DFT results

Task: estimate the PBE0-D3(BJ)//ωB97X-D3(BJ) result for gaseous NbI5 (name: niobium pentaiodide) (remark: not checked against measurements).
Answer: ionization energy (adiabatic, cation rearranged) 8.02 eV and EA_adiab 3.48 eV